First-principles data

DFT-PBEsol gives Cd6Se5Te [R3] an average electron effective mass of 0.05 m0.
HSE06@PBE gives MgZnAsF [P3m1] (pressurized to 2 GPa) a computed VBM–CBM gap of 1.42 eV.
DFT (r2SCAN) gives TiNbVN3 [Imm2] (+1.12% shear, axes [100] and [001]) an average nearest-neighbor distance of 2.085 Å, a shortest center-to-vertex distance in the Ti coordination polyhedron of 2.036 Å and a maximum first-shell Ti–neighbour separation r_max of 2.132 Å.
LDA (VWN) predicts that a sheet of TiVO4 (+1.6% biaxial strain in its plane) has a magnetic moment of 0.17 μ_B/atom.
DFT-PBE predicts that Ba2TiNbO6 [P4/mmm] has a heat of formation of -2.98 eV/atom.
GFN1-xTB (tight binding) predicts that WMoSSe3 [P3m1] (uniaxially strained by -0.8% along [11-20]) has a total energy per atom referenced to zero strain of 0.584 meV atom⁻¹ and an axial stress under uniaxial loading (tensile positive) of -1.263 GPa.
DFT (LDA) gives GeSiCSn [P3m1] a DOS near EF (about ±0.2 eV) of 0.179 states/eV per atom.
DFT-PBE gives Si2CGe [P-4m2] (+2% biaxial (001) strain at constant perpendicular cell length) an average nearest-neighbor distance of 2.111 Å, a shortest center-to-vertex distance in the C coordination polyhedron of 2.033 Å and a maximum first-shell C–neighbour separation r_max of 2.033 Å.
SevenNet-0 (machine-learned potential) gives Hf5TaN6 [Amm2] (+1.6% biaxial strain in the (001) plane) an average volume per atom of 11.7 Å³/atom.
DFT (LDA) gives Al2PAs [P-4m2] a bulk modulus B0 of 83 GPa.
DFT (r2SCAN) gives bcc silicon a DOS near EF (about ±0.2 eV) of 0.424 states/eV per atom and an average electron speed at the Fermi level of 19.49 10⁵ m/s.
PET-OMAD-S (machine-learned potential) gives In2Al2PAs3 [R3m] an average volume per atom of 24.8 Å³/atom.
WC predicts that beta-silicon nitride (relaxed from P63) has an energy per atom referenced to the P63/m structure of 0.00 meV atom⁻¹.
DFT-PBEsol predicts that zinc-blende SiGe (uniaxially strained by +1% along [111]) has an average volume per atom of 21.6 Å³/atom.
DFT-PBEsol predicts that Mo6O [P-31m] has a ρ of 9.927 g/cm^3, an average nearest-neighbor distance of 2.115 Å, a lattice parameter a of 4.970 Å, a lattice parameter c of 4.627 Å and an average Mo-site bond length (first coordination sphere) of 2.115 Å.
PET-OMat-S (machine-learned potential) gives CaCd2 [I4/mmm] (remark: doubtful: it relaxed to a cell whose proportions differ from the given one's by over 8%) a minimum optical phonon frequency ω_min at the Γ point (imaginary modes negative) of 82.70 1/cm.